Simulation summary

1. Ag2Te2Se [C2/m]: TASK calculated bandgap 0.00 eV
2. IrPt₄Ni₅ [P4/mmm, no. 123]: DFT (r2SCAN) calculated bandgap 0.00 eV
3. Zr₂NbAg, (110) film, around 7 angstroms thick, outermost silver swapped out for gold: WC calculated bandgap 0.00 eV
4. Sm₂SbO₂(101) [I4/mmm, no. 139], t_film = 3.7 Å: DFT (PBEsol) calculated bandgap 0.00 eV
5. SrYAgSSe₂(110) [Cmcm, no. 63], t_film = 7.8 Å: hybrid DFT (HSE06) calculated bandgap 2.78 eV
6. ordered Hg₀.₅Zn₀.₅Se(110) [I-42d, no. 122], t_film = 10.4 Å: DFT (r2SCAN) calculated bandgap 1.29 eV
7. Ti₂Nb₂CN₃(110) [P4/mmm, no. 123], t_film = 6.5 Å: r²SCAN+D3(BJ) calculated bandgap 0.00 eV
8. Ti5RhSb2 [I4/mcm], (101) surface, 9.2 Å film: hybrid DFT (HSE06) calculated bandgap 0.00 eV
9. Ag2CuIn4 [C2/m], (001) surface, 5.4 Å film: DFT (LDA) calculated bandgap 0.00 eV
10. Sc2Zr2O7 [C2/m], (110) surface, 5.3 Å film: hybrid DFT (HSE06) calculated bandgap 5.21 eV
11. YWN₃ [Ama2, no. 40]: r²SCAN+SOC calculated bandgap 1.78 eV
12. RbLi₂YCl₆(11-20) [R-3, no. 148], t_film = 9.7 Å: r²SCAN+rVV10 calculated bandgap 4.95 eV
13. MgCdZnS3 [P63mc], (10-10) surface, 3.4 Å film: HSE03 calculated bandgap 2.18 eV
14. Cd₂ZnSSe₂ [P3m1, no. 156]: hybrid DFT (HSE06) calculated bandgap 1.73 eV
15. Ru2Si [C2/m], (001) surface, 21.7 Å film: HSE12s calculated bandgap 0.00 eV
16. Ti8C3N2 [C2/m], (110) surface, 10.2 Å film: GAM calculated bandgap 0.00 eV
17. MnGaAl₂(100) [I4/mmm, no. 139], t_film = 7.5 Å: SOGGA calculated bandgap 0.00 eV
18. B19 MoRh [Pmma], (001) surface, 14.3 Å film: optB88-vdW calculated bandgap 0.00 eV [measured: bulk MoRh (phase not stated): band gap 0 eV (a metal, no gap)]
19. YMnGe [P4/nmm, no. 129]: hybrid DFT (HSE06) calculated bandgap 0.00 eV
20. Pb4SnS3Se2 [Imm2]: DFT (PBEsol) calculated bandgap 0.00 eV
21. Hf₃Co₂Au₃(10-10) [P-62m, no. 189], t_film = 18.0 Å: DFT (PBEsol) calculated bandgap 0.00 eV
22. HfTiS₂Se₂ [C2/m, no. 12]: DFT (r2SCAN) calculated bandgap 0.18 eV
23. Li2O [Pnma], (001) surface, 11.7 Å film: HSE12s calculated bandgap 4.04 eV [measured: bulk Li2O (Fm-3m): band gap 8.0 eV (single crystal)]
24. LaYPt₄Ni₆ [Immm, no. 71]: hybrid DFT (HSE06) calculated bandgap 0.00 eV